When the reaction Ru(Me-amd)2(CO)2* + O* → Ru(Me-amd)2(CO)* + CO2* on Ru(10-15) (Me-amd: N,N'-dimethylacetamidinate) is calculated with harmonic transition-state theory on optB88-vdW//rev-vdW-DF2 (remark: the same calculation in rev-vdW-DF2 missed its lab check on barriers; only an estimate, as no saddle converged), the log10 of the forward reaction rate per site in s⁻¹ at unit coverages and 200 °C is -7.1, the log10 of the forward reaction rate per site in s⁻¹ at unit coverages and 300 °C is -3.4, the log10 of the forward reaction rate per site in s⁻¹ at unit coverages and 400 °C is -0.8 and the log₁₀(k_−1/s⁻¹), reverse step, per site with θ = 1 for each reacting adsorbate, T = 300 °C is -5.7.